Simulation summary

Formula & Space group & Case & experiment & Functional & Remark & Result \\
\hline
zinc oxide & P63mc & (0001) surface, wurtzite, 20.9 Å slab cut with steps, surface cell a = 6.48 Å, b = 6.48 Å, angle 60° & - & r2SCAN & may depend on the slab's thickness & work function (the lower of its 2 distinct values) 3.69 eV; work function (the higher of its 2 distinct values) 4.81 eV \\
cobalt & P63/mmc & (4-1-30) surface, non-reconstructed, misoriented from (10-10), terraces capped by a narrowly spaced plane pair, energetically preferred edge termination at the PBEsol level, its lowest-coordination site being Co with 7 nearest neighbors & Co (hcp, P63/mmc): work function 5 eV & PBEsol & not checked against measurements & work function 4.63 eV \\
cobalt disilicide & - & (597) surface, fluorite structure, unreconstructed, vicinal to (111), terraces terminated by a complete Si-Co-Si trilayer, third most stable edge termination in PBEsol at mid-range chemical potentials, lowest-coordinated atom 4-fold Co, Si deficit of 1 per period relative to bulk plus terraces & - & RPBE on rescaled PBEsol geometries & not checked against measurements & work function 4.66 eV \\
nickel disilicide & - & (597) surface, ideal C1-type stepped surface miscut from (111), terraces capped by an intact Si-Ni-Si sandwich, lowest-energy PBEsol step termination at mid-point chemical potentials, minimum coordination 5 on Si, no excess or deficit of either element & - & r2SCAN+rVV10 on rescaled PBEsol geometries & not checked against measurements & work function 4.87 eV \\
tantalum nitride & P-62m & (0001) surface, ε-phase structure, 17.5 Å slab, relaxed in the 1×1 cell, a cut that shares one atomic plane's atoms between the two sides, with N outermost on one side and Ta and N on the other & - & r2SCAN & r2SCAN probably overstates the clean faces' magnetism & work function (on the side cut with N outermost) 5.62 eV; work function (on the side cut with Ta and N outermost) 4.09 eV \\
Mo & Im-3m & cleavage through a sheet of Fe on Mo sites in the (100) plane, 2.52 Fe per nm² or 1 per 4 primitive cells of the plane, neutral cell, cut between atomic planes 1.58 Å apart, with Fe on the relaxed surface after cleaving & - & r2SCAN & not fully relaxed; r2SCAN probably overstates the clean faces' magnetism & work function (of the face with Fe) 3.70 eV \\
zirconium nitride & Fm-3m & (210) surface, 4.59 × 10.25 Å² cell, 15.4 Å slab cleaved along a stepped path & ZrN (Fm-3m): work function 3.9 eV & r2SCAN & r2SCAN probably overstates the clean faces' magnetism & work function 2.30 eV \\
copper & Fm-3m & (111) cleavage with Ru replacing Cu atoms at the fracture plane, Ru sheet density 18.09 nm⁻² (1 per primitive in-plane cell), no net charge, cleaved between atomic layers 2.06 Å apart, then relaxed with Ru on the surface & - & r2SCAN & - & work function (of the face with Ru) 5.58 eV \\
titanium disilicide & Cmcm & (001) surface, C49 structure, axes a < c < b, 17.8 Å slab, relaxed in the 1×1 cell, cut between atomic planes 1.78 Å apart, with Ti and Si outermost on both sides & TiSi2 (Fddd): work function 4 eV (approximate mid-value of reported values) & r2SCAN & - & work function 4.48 eV \\
tungsten & Im-3m & (533) surface, stepped surface with (211) terraces, unreconstructed & W (Im-3m): work function 4.5 eV (approximate) & LDA on rescaled PBEsol geometries & not checked against measurements & work function 4.51 eV \\